First-principles data

At the r2SCAN+rVV10 level, a neutral Na vacancy (site 4 of 7) in triclinic Na7Al3O8 in No. 2 (36-atom cell, from the pure elements) (remark: doubtful: it includes the strain energy of another functional's geometry) shows a formation energy of 4.07 eV.
According to AM05, a neutral Si vacancy (next to 3 C) in trigonal CSi3 in No. 156 (36-atom cell, C-rich) (remark: doubtful: it includes the strain energy of another functional's geometry) has a formation energy of 1.73 eV.
At the rev-vdW-DF2 level, a neutral Mo-on-W antisite (site 2 of 3) in W3MoTe8 in Pmm2 (24-atom cell, from the pure elements) shows a formation energy of -0.62 eV.
At the MACE-MPA-0 (machine-learned potential) level, a neutral O vacancy (site 2 of 8) in monoclinic MgZn7O8 in No. 6 (32-atom cell, from the pure elements) shows a formation energy of 4.77 eV.
According to GGA-PBEsol, a neutral Ag-on-S antisite defect (next to 1 Ag and 3 Al) in cubic AgAl5S8 in No. 216 (28-atom cell, from the pure elements) (remark: doubtful: it includes the strain energy of another functional's geometry) has a formation energy of 4.04 eV.
At the MACE-MPA-0 (machine-learned potential) level, a neutral N vacancy in willemite-II silicon nitride (28-atom cell, N-rich) shows a formation energy of 4.32 eV.
At the GGA-PBE level, a neutral B vacancy in AlB2-type yttrium diboride (under -1% of biaxial strain in the (0001) plane, 36-atom cell, Y-rich) shows a formation energy of 1.50 eV.
According to r²SCAN, a neutral C vacancy (next to 3 C and 1 Ge) in cubic GeC7 in No. 215 (64-atom cell, Ge-rich) (remark: doubtful) has a formation energy of 0.54 eV.
According to DFT-LDA, a neutral Ga vacancy (site 2 of 3) in InGa3N4 in P3m1 (32-atom cell, from the pure elements) (remark: doubtful: it includes the strain energy of another functional's geometry) has a formation energy of 7.82 eV.
According to GGA-PBE, a neutral As vacancy (site 1 of 2) in rhombohedral Sn4As3 in No. 166 (28-atom cell, Sn-rich) has a formation energy of 0.94 eV.
According to r²SCAN, a neutral native O interstitial in rhombohedral KBe2BO3F2 in No. 155 (36-atom cell, from the pure elements) has a formation energy of 2.30 eV.
At the r²SCAN level, a neutral O vacancy (site 3 of 6) in Ba3HfTi2O9 in Pmm2 (30-atom cell, from the pure elements) (remark: doubtful: it includes the strain energy of another functional's geometry) shows a formation energy of 5.97 eV.
According to PET-OMat-S (machine-learned potential), a neutral Sc vacancy (site 3 of 3) in trigonal Sc2AlN3 in No. 164 (48-atom cell, from the pure elements) has a formation energy of 9.05 eV.
At the DFT-LDA level, a neutral S vacancy (site 2 of 2) in monoclinic Cd5S2SeTe2 in No. 8 (30-atom cell, from the pure elements) shows a formation energy of 3.37 eV.
According to PET-OMat-S (machine-learned potential), a neutral Te vacancy in PtTe2 in P-3m1 (27-atom cell, Pt-rich) has a formation energy of 0.96 eV.
According to DFT-LDA, a neutral Ga vacancy in hexagonal InGaSSe in No. 187 (32-atom cell, from the pure elements) (remark: doubtful: it includes the strain energy of another functional's geometry) has a formation energy of 2.91 eV.